First-principles data

double perovskite AlO6Sr2Ta in Fm-3m was studied in r2SCAN meta-GGA, where its calculated VBM–CBM gap equals 4.1 eV. Within HSE06 hybrid DFT, Ga5AlAs3Sb3 in P3m1 (remark: doubtful: the step to a band edge, which was taken from another method's bands, may not hold here) is found to have a calculated VBM–CBM gap of 0.0 eV. Within HSE06 hybrid DFT, Sr2SnTiO6 in P4/mmm is found to have a calculated VBM–CBM gap of 3.4 eV. Within PBE+D3, orthorhombic tridymite (O2Si) in C2221 (+2% uniaxial strain along [010]) is found to have a calculated VBM–CBM gap of 5.5 eV. Experimentally, unstrained O2Si (phase not stated) has a band gap of 9.0 eV (indirect).